Simulation summary

| Compound | Functional | Remark | Result |
|---|---|---|---|
| the reaction CH3O* → HCHO* + H* on Ru(0001) | harmonic transition-state theory on RPBE//rev-vdW-DF2 | - | log10 of the forward rate constant in s⁻¹ (200 °C) 5.6; log10 of the forward rate constant in s⁻¹ (300 °C) 6.9; log10 of the forward rate constant in s⁻¹ (400 °C) 7.8; log10 of the backward rate constant in s⁻¹ (300 °C, per site at unit coverages) 7.4 |
| CH$_{3}$C(O)CHC(CH$_{2}$)O* + O* -> CH$_{2}$C(O)CHC(CH$_{2}$)O* + OH* on Mo (111) | harmonic transition-state theory on optB88-vdW//rev-vdW-DF2 | the same calculation in rev-vdW-DF2 missed its lab check on barriers | log10 of the forward rate constant in s⁻¹ (200 °C, per site at unit coverages) 5.7; log10 of the forward rate constant in s⁻¹ (300 °C, per site at unit coverages) 6.9; log10 of the forward rate constant in s⁻¹ (400 °C, per site at unit coverages) 7.7; log10 of the backward rate constant in s⁻¹ (300 °C, per site at unit coverages) 9.1 |